Calculated properties

formula & symmetry & case & theory & remark & energy of formation [eV] \\
\hline
γ-GaSe & - & neutral vacant selenium site ($\mathrm{Va_{Se}}$) (site 1 of 2), 28-atom supercell at -1.5% equibiaxial strain parallel to (0001), Se-rich growth conditions & DFT-LDA & doubtful: it includes the strain energy of another functional's geometry & 2.74 \\
ZrW$_{2}$ & I4$_{1}$/amd, No. 141 & neutral tungsten antisite on the zirconium site ($\mathrm{W_{Zr}}$), 24-atom supercell at -2.4% equibiaxial strain parallel to (001), W-rich growth conditions & DFT (PBEsol) & doubtful: it includes the strain energy of another functional's geometry & 1.44 \\
BiSb3SeTe5 & Cm & neutral Se-on-Te antisite (site 4 of 5), 30-atom cell, from the pure elements & r2SCAN+D3(BJ) & - & -0.12 \\
ordered In$_{0.5}$Al$_{0.5}$N & P3m1, No. 156 & neutral vacant aluminum site ($\mathrm{Va_{Al}}$) (site 1 of 3), 36 atoms per supercell, pure elements as reference & PET-OMat-S (machine-learned potential) & - & 8.23 \\
Hf4C3N & Pm-3m & neutral Hf vacancy (next to 4 C and 2 N), 32-atom cell, from the pure elements & DFT-LDA & doubtful: it includes the strain energy of another functional's geometry & 7.61 \\
ordered AlP$_{0.5}$As$_{0.5}$ & R3m, No. 160 & neutral vacant phosphorus site ($\mathrm{Va_{P}}$), 52 atoms per supercell, pure elements as reference & PET-OMat-S (machine-learned potential) & - & 3.90 \\
ordered Ta$_{0.5}$Nb$_{0.5}$C & P3m1, No. 156 & neutral vacant tantalum site ($\mathrm{Va_{Ta}}$), 36 atoms per supercell, pure elements as reference & PET-OMat-S (machine-learned potential) & - & 4.84 \\
VTaNbC3 & P3m1 & neutral Ta-on-Nb antisite, 24-atom cell, from the pure elements & PET-OMAD-S (machine-learned potential) & - & -0.16 \\
L10 PdPt & - & neutral platinum antisite on the palladium site ($\mathrm{Pt_{Pd}}$), 32-atom host supercell, Pd-rich regime & MACE-MPA-0 (machine-learned potential) & - & 0.07 \\
YSc$_{4}$N$_{5}$ & C2/m, No. 12 & neutral vacant nitrogen site ($\mathrm{Va_{N}}$) (next to 4 Sc and 2 Y), 30 atoms per supercell, pure elements as reference & DFT (PBE) & - & 3.16 \\
In$_{5}$GaAs$_{5}$Sb & P3m1, No. 156 & neutral vacant indium site ($\mathrm{Va_{In}}$) (site 1 of 5), 48 atoms per supercell, pure elements as reference & DFT (PBEsol) & - & 2.40 \\
ordered Al$_{0.625}$In$_{0.125}$Ga$_{0.25}$P$_{0.75}$As$_{0.25}$ & P1, No. 1 & neutral interstitial copper atom ($\mathrm{Cu_{i}}$), 32 atoms per supercell, pure elements as reference & DFT-LDA & doubtful: it includes the strain energy of another functional's geometry & 1.84 \\
ZnCr$_{2}$O$_{4}$ & I4$_{1}$/amd, No. 141 & neutral interstitial lithium atom ($\mathrm{Li_{i}}$), 28 atoms per supercell, pure elements as reference & DFT (PBE) & - & 1.25 \\
polar orthorhombic HfO$_{2}$ & Pca2$_{1}$, No. 29 & neutral interstitial lithium atom ($\mathrm{Li_{i}}$), 24-atom host supercell, Hf-rich regime & r2SCAN meta-GGA & - & 2.27 \\
C15 KBi$_{2}$ & - & neutral potassium antisite on the bismuth site ($\mathrm{K_{Bi}}$), 24-atom host supercell, Bi-rich regime & r2SCAN meta-GGA & doubtful: the k-mesh, or the interpolation on it, may be too coarse & 1.07 \\
NbW$_{2}$Mo$_{2}$C$_{5}$ & P3m1, No. 156 & neutral vacant tungsten site ($\mathrm{Va_{W}}$) (site 2 of 2), 40 atoms per supercell, pure elements as reference & PET-MAD-S 1.6 (machine-learned potential) & - & 5.95 \\
Ta$_{3}$CN$_{2}$ & R32, No. 155 & neutral vacant nitrogen site ($\mathrm{Va_{N}}$), 24 atoms per supercell, pure elements as reference & DFT (PBEsol) & - & 4.07 \\
TaNbAsP & Cm & neutral Nb vacancy (next to 4 As and 2 P), 36-atom cell, from the pure elements & DFT (PBEsol) & doubtful & 3.70 \\
HfTi$_{2}$ & P-3m1, No. 164 & neutral vacant titanium site ($\mathrm{Va_{Ti}}$) (next to 12 Ti), 24-atom host supercell, Ti-rich regime & SevenNet-0 (machine-learned potential) & - & 1.64 \\
Hf3ZrO8 & P1 & neutral O vacancy (site 1 of 8), 24-atom cell, from the pure elements & SevenNet-l3i5 (machine-learned potential) & - & 6.55 \\
CoCuAl$_{2}$ & P4/mmm, No. 123 & neutral copper antisite on the aluminum site ($\mathrm{Cu_{Al}}$), 32 atoms per supercell, pure elements as reference & r2SCAN meta-GGA & doubtful: it includes the strain energy of another functional's geometry & 1.19 \\
ordered Hf$_{0.2}$Ti$_{0.8}$Se$_{2}$ & P-3m1, No. 164 & neutral vacant selenium site ($\mathrm{Va_{Se}}$) (site 4 of 5), 45 atoms per supercell, pure elements as reference & PBE+D3(BJ) & - & 2.40 \\
Mg4HfTiO8 & C2/m & neutral O vacancy (next to 1 Hf and 3 Mg), 28-atom cell, from the pure elements & r2SCAN meta-GGA & doubtful & 7.01 \\
V$_{2}$CoNiSi$_{2}$ & R3m, No. 160 & neutral vanadium antisite on the silicon site (next to 1 Co and 3 Ni), 24 atoms per supercell, pure elements as reference & MACE-MPA-0 (machine-learned potential) & - & 2.98 \\